Computed values

## MgCd2Te3 (space group P3m1), (11-20) surface, 9.3 Å film
WC results
conduction band minimum below the vacuum level: 3.9 eV